First-principles data

tetragonal manganese nitride Mn2N (No. 136)
functional: r²SCAN+SOC
orbital moments (spins along c, Mn): 0.006 μB
orbital moments (spins along b, Mn): 0.003 μB

triclinic C16H8Cl2Cu2N4O2 (No. 2)
functional: r²SCAN+rVV10 shifted to the HSE06 gap
refractive index at 589 nm: 1.73

rhombohedral Y-Mg-Co compound YMg3Co8 (No. 160)
functional: r²SCAN+SOC
magnetic anisotropy constant: 0.28 MJ/m³
magnetic anisotropy energy: 0.037 meV per magnetic atom
magnetic anisotropy field: 0.83 T

tetragonal Co-Ir compound CoIr3 (No. 123)
functional: r2SCAN meta-GGA
field gradient Vzz (Co): -0.66 ×10²¹ V/m²
quadrupole coupling size (Co): 6.69 MHz
highest NQR line (Co): 1.43 MHz

tetragonal BaSeO4 (No. 88), temperature: 300 K
functional: r2SCAN meta-GGA
lattice thermal conductivity: 1.6 W/(m K)
isotopically pure lattice thermal conductivity: 1.6 W/(m K)
lattice thermal conductivity in 100 nm grains: 1.4 W/(m K)
lattice thermal diffusivity: 0.81 mm²/s
heat capacity weighted anharmonic linewidth percent of frequency: 3.4

rhombohedral bismuth tungsten oxide Bi6WO12 (No. 148), W(Bi) center, in the growth environment that most promotes this defect
functional: r²SCAN+rVV10 with HSE06 band edges
remark: further charges may be stable
formation energy with Fermi level in mid gap: 0.96 eV

film of CoSi (111) [P213] on SrTa4O11 (11-20) [P6322]
functional: r²SCAN+rVV10
interface dipole: 1.22 eV

rhombohedral Pt-Ga-Al compound Pt6Ga8Al (No. 148)
functional: r2SCAN meta-GGA
field gradient Vzz (Pt): -1.81 ×10²¹ V/m²
field gradient's asymmetry (Pt): 0.24